Li15Cu8Al6 (space group R-3m) | r2SCAN | E$_{form}$: -0.1 eV atom⁻¹